## alpha-O₆SrTa₂
HSE06 with spin-orbit coupling where it matters, at 300 K results
density of states effective mass for electrons m_de with the HSE06 hybrid functional: 1.44 m_e

## MgGa2GeN4 in I-42m
HSE06 with spin-orbit coupling where it matters, at 300 K results
density of states effective mass for electrons m_de with the HSE06 hybrid functional: 0.22 m_e

## CaGeMgO₄ in Pnma
HSE06 with spin-orbit coupling where it matters, at 300 K results
density of states effective mass for electrons m_de with the HSE06 hybrid functional: 0.43 m_e

## Ba3Lu4O9 in R3
HSE06 with spin-orbit coupling where it matters, at 300 K results
density of states effective mass for electrons m_de with the HSE06 hybrid functional: 0.50 m_e